Mg2C3 (C2/m), (100) surface, 14.0 Å film by PET-MAD-S 1.6 (machine-learned potential) => surface energy σ 1.72 J/m²
La6Co2Pd (P-31m), (11-20) surface, 13.9 Å film by DFT (r2SCAN) => surface energy σ 0.80 J/m²
ordered CdS$_{0.75}$Te$_{0.25}$(010) (Cm), film 10.6 angstroms in thickness by Stillinger-Weber (force field) => surface energy σ 0.77 J/m²
Cu$_2$BaP$_2$(100) (P4/nmm), film 8.5 angstroms in thickness by PBEsol+D3(BJ) (remark: doubtful: it includes the strain energy of another functional's geometry) => surface energy σ 1.36 J/m²